RhTa4Si [I422]
functional: r2SCAN
frequency of the lowest Γ-point optical mode (negative values denote imaginary frequencies): 92.77 1/cm

RuIr3S8 [R-3]
functional: MS0
remark: doubtful: it includes the strain energy of another functional's geometry
heat of formation: -0.26 eV/atom

MoHgO4 [P2/c]
functional: r2SCAN
heat of formation: -1.57 eV/atom

TaLaO4 [I41/a], 10 GPa
functional: PBEsol
me*: 1.74 m_0